Computed values

| Compound | Case | Theory | Result |
|---|---|---|---|
| second intermediate in the aqueous cleavage of the B-O bond of B(OH)F-OSi(OH)3 (a cluster model of borosilicate glass) by H3PO4 | 3 further explicit waters, etchant at 1 mol/L, associative path; at this point: adduct | ωB97M-V/SMD//B3LYP-D4 | Wiberg bond order (WBO) of the boron–oxygen bond to the leaving group 0.53; IAO net charge q(B) of the central atom 0.96 e; IAO charge on the leaving O -0.76 e |
| second transition state in the aqueous cleavage of the B-O bond of B(OH)2-OSi(OH)3 (a cluster model of borosilicate glass) by acid hydrolysis with H3O⁺ | 3 further explicit waters, etchant at 1 mol/L, associative path; at this point: H transfer | ωB97M-V/SMD//B3LYP-D4 | Wiberg bond order (WBO) of the boron–oxygen bond to the leaving group 0.62; IAO net charge q(B) of the central atom 0.91 e; IAO charge on the leaving O -0.80 e |
| the second intermediate in the aqueous cleavage of the B-O bond of B(OH)2-OSi(OH)3 (a cluster model of borosilicate glass) by water (helped by H2PO4⁻) | 3 further explicit waters, etchant at 1 mol/L, associative path; at this point: adduct | ωB97M-V/SMD//B3LYP-D4 | Wiberg bond order (WBO) of the boron–oxygen bond to the leaving group 0.80; IAO net charge q(B) of the central atom 0.88 e; IAO charge on the leaving O -0.90 e |
| the first intermediate in the aqueous cleavage of the B-O bond of B(OH)2-OSi(OH)3 (a cluster model of borosilicate glass) by HF2⁻ with NH4⁺ | 3 further explicit waters, etchant at 1 mol/L, its parts already together, associative path; at this point: adduct | ωB97M-V/SMD//B3LYP-D4 | Wiberg bond order (WBO) of the boron–oxygen bond to the leaving group 0.79; IAO net charge q(B) of the central atom 0.93 e; IAO charge on the leaving O -0.91 e; Wiberg bond index (WBI) for the new B-F bond 0.66 |